First-principles data

Compound & Symmetry & System & Method & Surface energy σ [J m⁻²] \\
\hline
HfRh3 & Pm-3m & (100) surface & r2SCAN & 2.6 \\